Simulation summary

Task: estimate the r2SCAN result for SnBeCu2S4 in No. 82.
Answer: density 4.33 g/cm³, energy above competing phases 15 meV/atom and cohesive energy 3.95 eV/atom

Task: estimate the r2SCAN+rVV10 result for Bi4CaO9 in No. 13.
Answer: density 8.38 g/cm³, energy above competing phases 25 meV/atom and cohesive energy 4.20 eV/atom